Computed values

- CaPtIn2 (Cmcm), r2SCAN structure, axes a < c < b: PBEsol Fermi velocity averaged over the Fermi surface 7.21 ×10⁵ m/s
- NiAs-type niobium(II) sulfide, r2SCAN-relaxed structure: HSE06 (remark: the lattice has imaginary phonons at 295 K in one or more functionals) Fermi velocity averaged over the Fermi surface 7.89 ×10⁵ m/s
- NiP3 (nickel triphosphide) (No. 204), r2SCAN-relaxed structure: PBEsol Fermi velocity averaged over the Fermi surface 3.12 ×10⁵ m/s
- monoclinic tantalum trisulphide, r²SCAN geometry, b < a < c setting: r2SCAN (remark: without dispersion, so weakly bound layers or chains may lie too far apart) Fermi velocity averaged over the Fermi surface 5.66 ×10⁵ m/s
- WNi4 (I4/m), r2SCAN structure: PBEsol Fermi velocity averaged over the Fermi surface 2.54 ×10⁵ m/s
- Ru2YSi2 (No. 139), r2SCAN-relaxed structure: HSE06 Fermi velocity averaged over the Fermi surface 6.89 ×10⁵ m/s
- GaRhZr (No. 189), r2SCAN-relaxed structure: HSE06 Fermi velocity averaged over the Fermi surface 4.64 ×10⁵ m/s
- ZrGe2 (Cmcm), r2SCAN structure, axes c < a < b: PBEsol Fermi velocity averaged over the Fermi surface 6.03 ×10⁵ m/s
- NiLaBN (No. 129), r2SCAN-relaxed structure: HSE06 Fermi velocity averaged over the Fermi surface 6.85 ×10⁵ m/s
- PbHgSr (No. 186), r2SCAN-relaxed structure: LAK Fermi velocity averaged over the Fermi surface 6.05 ×10⁵ m/s
- C15b Be5Au, r2SCAN-relaxed structure: r2SCAN+SOC Fermi velocity averaged over the Fermi surface 9.20 ×10⁵ m/s
- AuBe (P213), r2SCAN structure: HSE06 Fermi velocity averaged over the Fermi surface 8.43 ×10⁵ m/s
- Bi5MgLa3 (No. 193), r2SCAN-relaxed structure: r2SCAN+SOC (remark: without dispersion, so weakly bound layers or chains may lie too far apart) Fermi velocity averaged over the Fermi surface 3.26 ×10⁵ m/s
- fcc copper, r2SCAN-relaxed structure: LAK Fermi velocity averaged over the Fermi surface 11.6 ×10⁵ m/s
- α-titanium aluminium carbide 312, r2SCAN-relaxed structure: PBEsol Fermi velocity averaged over the Fermi surface 4.23 ×10⁵ m/s
- L12 In3Y, r2SCAN-relaxed structure: PBEsol Fermi velocity averaged over the Fermi surface 9.12 ×10⁵ m/s
- Ta5B6 (No. 65), r2SCAN-relaxed structure, a < c < b: r2SCAN Fermi velocity averaged over the Fermi surface 7.29 ×10⁵ m/s
- InSr (No. 43), r2SCAN-relaxed structure, c < a < b: LAK (remark: its Fermi surface is small, so slight doping could change this greatly) Fermi velocity averaged over the Fermi surface 2.73 ×10⁵ m/s
- Hg2Ca3 (No. 127), r2SCAN-relaxed structure: HSE06 Fermi velocity averaged over the Fermi surface 6.73 ×10⁵ m/s
- Ru2SrAs2 (No. 139), r2SCAN-relaxed structure: LAK Fermi velocity averaged over the Fermi surface 5.71 ×10⁵ m/s
- α-zirconium, r2SCAN-relaxed structure: LAK Fermi velocity averaged over the Fermi surface 5.09 ×10⁵ m/s
- hexagonal hafnium diboride, r2SCAN-relaxed structure: LAK Fermi velocity averaged over the Fermi surface 10.6 ×10⁵ m/s
- NiScGe (No. 62), r²SCAN geometry, b < a < c setting: r2SCAN Fermi velocity averaged over the Fermi surface 4.31 ×10⁵ m/s
- Pt2LaSi2 (No. 129), r2SCAN-relaxed structure: PBEsol Fermi velocity averaged over the Fermi surface 5.22 ×10⁵ m/s
- SnAgSc (No. 189), r2SCAN-relaxed structure: r2SCAN Fermi velocity averaged over the Fermi surface 3.43 ×10⁵ m/s
- Ti6O (No. 163), r2SCAN-relaxed structure: HSE06 Fermi velocity averaged over the Fermi surface 3.19 ×10⁵ m/s
- Cu2CaP2 (No. 139), r2SCAN-relaxed structure: LAK Fermi velocity averaged over the Fermi surface 4.82 ×10⁵ m/s
- SrPd2P2 (I4/mmm), r2SCAN structure: HSE06 Fermi velocity averaged over the Fermi surface 8.03 ×10⁵ m/s
- Sn2Rh (No. 64), r2SCAN-relaxed structure, b < c < a: LAK Fermi velocity averaged over the Fermi surface 6.96 ×10⁵ m/s
- MgCuAl2 (No. 63), r2SCAN-relaxed structure, a < c < b: r2SCAN Fermi velocity averaged over the Fermi surface 10.6 ×10⁵ m/s
- LaPdTl (P-62m), r2SCAN structure: HSE06 Fermi velocity averaged over the Fermi surface 4.91 ×10⁵ m/s
- FeSi-type GaPd, r2SCAN-relaxed structure: PBEsol Fermi velocity averaged over the Fermi surface 6.79 ×10⁵ m/s